Calculated properties

When the band of the antisymmetric C-H stretch of CH3 bonded to N (the lower in wavenumber of 2 such; 2 modes per cell) at the reacting site before the step O-Hf(C5H5)(NMe2)(OH)* + H2O → O-Hf(C5H5)(OH)2* + HNMe2 (earlier: HfCp(NMe2)3 binds at O-H and loses NMe2 as HNMe2, then H2O replaces the grafted group's NMe2 with OH, releasing HNMe2) on OH-terminated α-cristobalite SiO2(101) with 4.9 single Si-OH groups per nm² (simulation cell of 1.6 nm²) is calculated with rev-vdW-DF2, the mean length of the stretching bonds is 1.109 Å.